First-principles data

[r2SCAN] monoclinic Ba6O18Te2Ti3(0 1 0) surface (space group Cm): specific surface energy = 1.0 J m-2
[r2SCAN+rVV10] ThSi2 (space group P6/mmm), (20-21) surface: specific surface energy = 1.2 J m-2
[r2SCAN] Hf6Sn3C4 (space group P63/mmc), (0001) surface: specific surface energy = 0.5 J m-2
[r2SCAN] CsCl-type MgPd (space group Pm-3m), (111) surface: specific surface energy = 1.4 J m-2
[r2SCAN] hexagonal Mo3N4(11-20) surface (space group P6_3/m): specific surface energy = 1.3 J m-2
[r2SCAN] orthorhombic Br5GaSn2(1 0 0) surface (space group Cmcm): specific surface energy = 0.1 J m-2
[r2SCAN+U] triclinic BCa6H3Mn8Na2O45Si15(1 1 0) surface (space group P1) (remark: may be polar): specific surface energy = 0.9 J m-2
[r2SCAN+rVV10] tetragonal AgCuGeS4Sr(1 0 1) surface (space group I-4) (remark: perhaps lowered by a distortion): specific surface energy = 0.6 J m-2
[r2SCAN] UW23N48 (space group C222), (110) surface (remark: perhaps lowered by a distortion): specific surface energy = 1.3 J m-2
[PBEsol] hexagonal GaInTi6(10-10) surface (space group P-6m2): specific surface energy = 1.9 J m-2
[r2SCAN] HfGe2 (space group Cmcm), (001) surface: specific surface energy = 1.2 J m-2
[r2SCAN+rVV10] beta-CsI3Sn(1 1 1) surface: specific surface energy = 0.2 J m-2
[r2SCAN+rVV10] orthorhombic As2Cd2Se2Sr3(1 0 0) surface (space group Pnnm): specific surface energy = 0.6 J m-2
[r2SCAN+rVV10] trigonal Hf2Se6Ta(0001) surface (space group P-31m): specific surface energy = 0.2 J m-2
[r2SCAN] ReIrSi2 (space group P21), (011) surface: specific surface energy = 1.9 J m-2
[r2SCAN+rVV10] tetragonal AlInP2(1 0 0) surface (space group P4_12_12): specific surface energy = 0.7 J m-2
[r2SCAN] tetragonal C2N5Ti8(1 0 0) surface (space group P4_12_12): specific surface energy = 1.8 J m-2
[r2SCAN] cubic AlCo2Hf(3 3 1) surface (space group Fm-3m): specific surface energy = 2.6 J m-2
[r2SCAN] hexagonal Pt4Re3(10-10) surface (space group P6_3/m): specific surface energy = 2.5 J m-2
[r2SCAN] monoclinic AlCaN3Si(1 1 1) surface (space group Cc) (remark: may be polar): specific surface energy = 2.2 J m-2
[r2SCAN] cubic Rh2YZr(2 1 1) surface (space group Fm-3m): specific surface energy = 1.5 J m-2
[r2SCAN] ScTl2B (space group R-3m), (0001) surface: specific surface energy = 0.1 J m-2
[r2SCAN] orthorhombic CoFeTi(2 1 1) surface (space group Imma): specific surface energy = 2.5 J m-2
[r2SCAN] rhombohedral Hf3O4Zr9(10-10) surface (space group R32): specific surface energy = 2.0 J m-2